DFT results

- intermetallic ZrV2Ga4 (space group #139): r2SCAN+SOC energy of formation -0.47 eV per atom
- gamma AlTi: LDA density of states within about 0.2 eV of the Fermi level 0.934 states/eV per atom, mean Fermi velocity 3.616 10⁵ m/s, Drude plasma energy (mean over directions) 4.867 eV, Drude plasma energy (in the basal plane) 5.042 eV, Drude plasma energy (along c) 4.494 eV, resistivity times mean free path, ρλ (mean over directions) 8.688 10⁻¹⁶ Ω m²
- Ti4S7Te (space group R3m): PET-MAD-S 1.6 (machine-learned potential) bulk modulus 49 GPa
- lanthanum bismuth oxide La6BiO12 (space group #148): PBEsol lowest optical phonon at the zone centre (negative if imaginary) 91.85 cm⁻¹
- CdK2SiSe4 (space group #121): PET-OMAD-S (machine-learned potential) (remark: without LO-TO splitting) top optical phonon 393 cm⁻¹
- ordered Ga0.4Al0.6As (space group #160), fixed Ga2Al3P5 cell: HSE06 calculated smallest direct gap 2.573 eV
- barium tin lead oxide Ba2SnPbO6 (space group #12), ε_[100] = -1%, uniaxial: DD-r2SCANH calculated band gap 2.01 eV
- sodium silver indium selenide Na2AgInSe2 (space group #187): MS2 density of states within about 0.2 eV of the Fermi level 0.139 states/eV per atom